Simulation summary

Crystal; Theory; Remark; Result
Pm-3m FeNi3(110) on Pnma LaLuO3(001); r²SCAN+rVV10 with HSE06 band edges; this method failed a lab check: a barrier's change between two metals on one substrate; "ΦBn 3.01 eV; ΦBp 3.54 eV"
P41212 silica(101)/Fm-3m argon(111) stack; r²SCAN+rVV10 with HSE06 band edges; -; "valence band lineup (SiO2 measured from Ar) 0.30 eV; conduction band lineup (SiO2 measured from Ar) -2.56 eV"
Cmcm TiSi2(001) on I-42d CuInSe2(110); r²SCAN+rVV10 with HSE06 band edges; this method failed a lab check: a barrier's change between two metals on one substrate; "ΦBn -0.39 eV; ΦBp 1.14 eV"
Ti3Rh5/InGaP2(001) contact; DFT-r2SCAN; -; interface energy 0.59 J m⁻²
P-3m1 Ta2C(01-11) on Pnma NdScO3(100); r²SCAN+rVV10; -; "shortest film–substrate distance 1.99 Å; interfacial dipole 1.88 eV"
Pa-3 platinum diarsenide (100) grown on R-3m RbSmO2(0001); r²SCAN+rVV10; -; "W_sep 0.49 J m⁻²; shortest film–substrate distance 3.55 Å; interfacial dipole 3.42 eV"
Pm-3m tetrairon nitride (111)/P63/mmc molybdenum disulfide (0001) Schottky contact; r²SCAN+rVV10 with HSE06 band edges; this method failed a lab check: a barrier's change between two metals on one substrate; "ΦBn 0.64 eV; ΦBp 0.81 eV"
PtTe contact to 1L-antimonene; r²SCAN+rVV10; -; "work per unit area to rigidly separate the interface 0.400 J m⁻²; interface distance d 3.119 Å; WF of the contact 4.763 eV; change in vacuum level upon adsorption of the 2D material -0.225 eV"
Al0.5Si0.5O0.7N0.7/gallium nitride interface; dielectric-dependent PBE0; a learned potential made the glass; calculated insulator bandgap Eg 5.856 eV
Pm-3m YZn(110) grown on Pnma calcium scandate (101); r²SCAN+rVV10; this method failed a lab check: work of separation; W_sep 1.07 J m⁻²
β-AlGaO3/β-Al0.25In0.25Ga1.5O3 on β-Ga2O3(−201); a dielectric-dependent hybrid + SOC; this method failed a lab check: barrier for holes; valence band lineup (β-AlGaO3 measured from β-Al0.25In0.25Ga1.5O3) -0.303 eV
R-3m barium hexafluorosilicate (10-10) grown on Pca21 hafnium oxide (100); r²SCAN+rVV10; -; "W_sep 0.61 J m⁻²; shortest film–substrate distance 2.34 Å; interfacial dipole -0.75 eV"
Fm-3m scandium arsenide (100) grown on P4/mmm iron platinum (001); r²SCAN+rVV10; -; "W_sep 3.10 J m⁻²; shortest film–substrate distance 2.61 Å; Φ(ScAs) − Φ(FePt) -0.21 eV"
In0.25Al0.75As0.9375P0.0625–Ga0.9375Al0.0625As heterointerface on a (001) GaAs0.9375Sb0.0625 substrate; HSE06 + SOC; -; "conduction band lineup (Ga0.9375Al0.0625As measured from In0.25Al0.75As0.9375P0.0625) -0.185 eV; valence band lineup (In0.25Al0.75As0.9375P0.0625 measured from Ga0.9375Al0.0625As) -0.357 eV; calculated band gap Eg of In0.25Al0.75As0.9375P0.0625 1.852 eV; calculated band gap Eg of Ga0.9375Al0.0625As 1.310 eV"
ruthenium(0001)/cadmium fluoride (110) interface; r²SCAN+rVV10; this method failed a lab check: a work of adhesion's change between two substrates; "W_sep 1.34 J m⁻²; Wad (capped at 2γ_metal) 1.34 J m⁻²; contact angle θ 126 degrees"
F-43m cadmium selenide (110) grown on Ia-3 dysprosium oxide (110); r²SCAN+rVV10; -; "W_sep 0.68 J m⁻²; shortest film–substrate distance 2.20 Å; interfacial dipole 1.42 eV"